Computed values

bare Au(111), ordered monolayer of the carboxylic acid C12H22O2 (R-COOH → RCOO* + ½ H2, R = undec-10-enyl), 5.49 molecules per nm², 2 per cell
functional: optB88-vdW on rev-vdW-DF2 geometries
remark: not checked against measurements; without the herringbone reconstruction
per-molecule reaction energy ΔE_r (from the uncoated surface and gaseous reactant, ΔE_r < 0 favorable): -1.08 eV

one Se atom on free-standing monolayer h-BN with a 21.8° tilt grain boundary of pentagons and heptagons containing N–N bonds, the relaxed defect's two sides differ, and one is called the upper, at the transition state for passing through
functional: r²SCAN+rVV10
remark: bonds of the sheet break open
sheet deformation energy: 9.25 eV
total spin magnetic moment: 0.00 Bohr magnetons